{"formula": "La3MnN5", "sg": "I4/mcm", "xc": "DFT (r2SCAN)", "log-log slope of magnetic moment versus volume": 0.73, "bulk modulus [GPa]": 140}
{"formula": "Y2MgNiO6", "sg": "P2_1/c", "xc": "r2SCAN+U", "⟨q_Bader⟩(Y) [e]": 2.24, "⟨q_Bader⟩(Mg) [e]": 1.75, "⟨q_Bader⟩(Ni) [e]": 1.55, "⟨q_Bader⟩(O) [e]": -1.30}
{"formula": "Sc3Pt7Si4", "sg": "C2/m", "xc": "DFT (r2SCAN)", "CIELAB lightness": 75, "a* (CIELAB colour)": 0.00, "CIELAB b*": 1, "C*": 1}
{"formula": "C6H10Cl2N2", "sg": "P-1", "xc": "r2SCAN+rVV10", "calculated E_gap [eV]": 3.17}
{"formula": "NiMn5Cl12", "sg": "C2/m", "xc": "r2SCAN+U+rVV10", "total magnetic moment per atom [μB/atom]": 0.72}
{"formula": "CaIn2O4", "sg": "Pnma", "xc": "r2SCAN shifted to the HSE06 gap", "E_onset (direct absorption, α = 1/μm) [eV]": 3.89, "calculated onset–gap separation (E_onset − E_gap) [eV]": 0.36, "E_onset (direct absorption, α = 10/μm) [eV]": 4.64, "direct absorption coefficient at 589 nm [per μm]": 0.00, "theoretical maximum power conversion efficiency of a 0.5 μm thick solar cell from direct absorption [%]": 0.2}
{"formula": "BaSn2S3", "sg": "C2/c", "xc": "hybrid DFT (HSE06)", "calculated minimum vertical gap between the valence and conduction bands [eV]": 1.56, "calculated band-gap energy (incl. SOC) [eV]": 1.46, "calculated minimum vertical band gap in the presence of SOC [eV]": 1.54}
{"formula": "La2Rh4GaP3", "sg": "P-4m2", "xc": "DFT (r2SCAN)", "magnitude of the Ga quadrupole coupling constant [MHz]": 26.9, "highest nuclear quadrupole resonance frequency of gallium [MHz]": 13.5}